First-principles data

Calculations on a Ga atom (bonded to 5 O; 2.88 Å from the defect) at interstitial H (charge -1; as a hydroxyl; nearest metals Zn at 2.5 Å, Zn at 2.6 Å, In at 2.6 Å, In at 2.8 Å and Ga at 2.9 Å) in amorphous InGaZnO₄ with HSE06 on r²SCAN geometries (remark: such values missed their lab check; a learned potential made the glass; metals trap two of the electrons, and in HSE06 such forms are almost never as stable as charge +1; includes a lasting rearrangement of the glass) yield a ⁷¹Ga quadrupole coupling C_Q (eQV_zz/h) of -26.3 MHz.